{"formula": "CoReB4(102) surface", "sg": "Pmma, #51", "case": "non-spin-polarized", "xc": "GGA-PBEsol", "work function [eV]": 5.13}